Ir1 Mg1 Pt1 Sc1 [P4mm]
functional: DFT (r2SCAN)
resistivity times mean free path along worst axis: 33.7 ×10⁻¹⁶ Ω m²

Mn3 Ni1 Sc2 [C2/m]
functional: DFT (r2SCAN)
resistivity times mean free path along worst axis: 27.3 ×10⁻¹⁶ Ω m²

P1 Pd7 [Aea2]
functional: DFT (r2SCAN)
resistivity times mean free path along worst axis: 32.8 ×10⁻¹⁶ Ω m²

Au2 Si2 Tb1 [I4/mmm]
functional: DFT (r2SCAN)
resistivity times mean free path along worst axis: 18.0 ×10⁻¹⁶ Ω m²

B1 C1 Fe2 Zr1 [Cmcm]
functional: DFT (r2SCAN)
resistivity times mean free path along worst axis: 36.3 ×10⁻¹⁶ Ω m²

Pd6AuAl [P4/mmm]
functional: DFT (r2SCAN)
resistivity times mean free path along worst axis: 9.13 ×10⁻¹⁶ Ω m²

F6 Ga1 Li1 Yb1 [P-31c]
functional: DFT (r2SCAN)
resistivity times mean free path along worst axis: 184 ×10⁻¹⁶ Ω m²

Al4 Ga3 La2 Zn1 [P-4m2]
functional: DFT (r2SCAN)
resistivity times mean free path along worst axis: 22.6 ×10⁻¹⁶ Ω m²

Ag5 Au2 Cu1 [Pbam]
functional: DFT (r2SCAN)
resistivity times mean free path along worst axis: 10.5 ×10⁻¹⁶ Ω m²

Co3 Fe1 [Imma]
functional: DFT (r2SCAN)
resistivity times mean free path along worst axis: 11.5 ×10⁻¹⁶ Ω m²
spin polarisation of current: 61 %

Ag1 Au1 Ge2 La2 [P-6m2]
functional: DFT (r2SCAN)
resistivity times mean free path along worst axis: 337 ×10⁻¹⁶ Ω m²

FeRh2Pt8 [C2/m]
functional: DFT (r2SCAN)
resistivity times mean free path along worst axis: 12.7 ×10⁻¹⁶ Ω m²
spin polarisation of current: 11 %

Pd2GaAl4 [R-3m]
functional: DFT (r2SCAN)
resistivity times mean free path along worst axis: 16.4 ×10⁻¹⁶ Ω m²

Al1 Mg6 Zn5 [Cmmm]
functional: DFT (r2SCAN)
resistivity times mean free path along worst axis: 10.9 ×10⁻¹⁶ Ω m²

ordered Hf₀.₅Zr₀.₅ [P-6m2]
functional: DFT (r2SCAN)
resistivity times mean free path along worst axis: 15.6 ×10⁻¹⁶ Ω m²

HfZnGa [P-6m2]
functional: DFT (r2SCAN)
resistivity times mean free path along worst axis: 23.4 ×10⁻¹⁶ Ω m²